Simulation summary

rev-vdW-DF2 run on reaction Cu(hfac)2* → Cu(hfac)* + hfac* on Al-terminated θ-CuAl2(001) precovered with 2.7 C2H5 per nm², 1.83 nm² cell, hfac: hexafluoroacetylacetonate (remark: this method missed its lab check on clean surfaces' barriers; the surface itself rearranges; DFT didn't follow the whole path; it binds differently on the clean surface) finished: difference in gas-referenced transition-state energy between the covered and clean surfaces (covered − clean) = 0.41 eV
ωB97M-V/C-PCM//B3LYP-D4 with no outer waters and a literature proton hydration energy run on [Ru(C6H5O7)(H2O)3] = [Ru(C6H5O7)(OH)(H2O)2]⁻ + H⁺ in aqueous solution, ligand, in any protonation state: citrate (remark: the same calculation in ωB97M-V/SMD missed its lab check) finished: pKa value at 25 °C = 2.0
rev-vdW-DF2 on r2SCAN+rVV10 geometries run on amorphous SiOCN with 11% H (modelled as Si40O40N18C10H14), reaction Si-N + HCl → Si-Cl + H-N of one molecule with one Si-N bond, at one 1.69 Å bond picked for a low transition state, with the attacked Si bonded to 2 O and 2 N, and the leaving N to 1 H and 2 Si at angles of 117° and 135° to the bond (remark: the same calculation in r2SCAN+rVV10 missed its lab check on reaction energies; the glass is a bond-switching model; the attacked bond doesn't fully break) finished: energy change on reaction, starting from the free gas and the gas-free glass (negative when favoured) = -0.38 eV
r2SCAN-D4/SMD//B3LYP-D4 run on the aqueous cleavage of the In-N bond of In(OH)F(H2O)-NHIn(OH)2(H2O) (a cluster model of InN) by OH⁻, 3 further explicit waters, etchant at 1 mol/L, hydrolysis (remark: this method missed its lab check; the change with temperature is unreliable; the metal has fewer neighbors than in many solids, so may react far more easily than its film; the metal may hold too few waters; ωB97M-V's barriers on metals are below measured ones; forms with a further bridge, which can be much lower, were left out) finished: log₁₀(k_TST/s⁻¹) per bond (80 °C, [etchant] = 1 M) = 4.8
optB88-vdW//rev-vdW-DF2 run on formation of MoO(NH)Cl3* and HCl* from MoO(NH)Cl4* and H* on the (001) facet of β-Mo2N terminated by both molybdenum and nitrogen (remark: the same calculation in rev-vdW-DF2 missed its lab check; a much lower path may exist; only an estimate, as no saddle converged; further bonds break past the saddle) finished: activation energy relative to the separately adsorbed reactants = 2.44 eV
r2SCAN-D4/SMD//B3LYP-D4 with 12 explicit outer waters run on the aqueous equilibrium C4H5O6⁻ ⇌ C4H4O6²⁻ + H⁺, ligand, in any protonation state: L-tartrate (remark: the method's mean absolute error on like measurements is 2.0 log units) finished: pKa value at 25 °C = 3.6
ωB97M-V without VV10//ωB97X-D3(BJ) run on gaseous SiH3(hmds), name: (bis(trimethylsilyl)amino)silane finished: magnitude of the dipole moment = 0.96 D
r2SCAN ΔSCF on r2SCAN+rVV10 geometries run on Ru(0001) with one hcp-bound O atom per four top-layer Ru atoms (2×2 periodicity), surface Ru atom (bonded to H, O and 9 Ru; 1.1 Å below the adsorbate-free surface's top heavy atom) beside the adsorbed product of the step H2O → OH* + H* (H2O dissociates at a bond to H), at a coverage of 0.99/nm² (remark: the product may have lower forms) finished: Ru 3d5/2 core-electron binding energy (CEBE) from EF on a scale anchored to one measured line = 280.05 eV, Ru 3d5/2 core-level shift with respect to the substrate line = 0.06 eV, Ru 3d5/2 core-level shift excluding final-state screening, relative to the same line of the substrate = 0.13 eV, Ru 3d5/2 XPS shift due to final-state effects, measured from the substrate's own peak = -0.07 eV
r2SCAN+rVV10 run on short-circuited SrRuO3/KNbO3/SrRuO3 (001) capacitor with a tetragonal P4mm film and RuO2-terminated electrodes, 17 cation planes thick, ending in KO, cubic perovskite SrRuO3 strained to fit the film, abrupt single-domain model, planes counted from the interface that the polarization points away from (remark: not checked against measurements) finished: mean net Bader charge on the cations of cation layer 1 = 0.84 e, mean net Bader charge on the cations of cation layer 2 = 2.85 e, mean net Bader charge on the cations of cation layer 3 = 0.83 e, mean net Bader charge on the cations of cation layer 4 = 2.86 e, mean net Bader charge on the cations of cation layer 5 = 0.83 e, mean net Bader charge on the cations of cation layer 6 = 2.86 e
HSE06-D3(BJ)//r2SCAN+rVV10 with a CCSD(T) cluster correction run on hydrogen-covered Si(001) with a (2×1) reconstruction, reaction GeH3(g) + H* → GeH4(g) (abstraction by a radical) at a surface Si atom, calculated in a cell of 2.36 square nanometers (remark: not checked against measurements) finished: reactant adsorption energy (negative if bound) = -0.31 eV, ΔE from infinitely separated reactants to infinitely separated products = -0.26 eV, energy of reaction with all products still adsorbed, relative to the isolated reactants = -0.45 eV, ΔE for desorption of the volatile product = 0.19 eV
ωB97M-V//ωB97X-D3(BJ) run on gaseous Zr(MeCp)2Me, name: methylbis(methylcyclopentadienyl)zirconium (remark: not checked against measurements) finished: vertical ionisation energy (VIE) = 5.57 eV, IP_ad = 5.57 eV, EA (vertical) = 0.02 eV
binary-encounter-Bethe (BEB) theory on Hartree-Fock orbitals with an ωB97M-V threshold run on gaseous BCl2(dmp), name: dichloro(3-dimethylaminopropyl)borane (remark: not checked against measurements) finished: k_ion (Maxwellian electrons, kBT = 2 eV) = 4.1e-16 m³/s, k_ion (Maxwellian electrons, kBT = 3 eV) = 3.7e-15 m³/s, k_ion (Maxwellian electrons, kBT = 5 eV) = 2.6e-14 m³/s, k_ion (Maxwellian electrons, kBT = 10 eV) = 1.5e-13 m³/s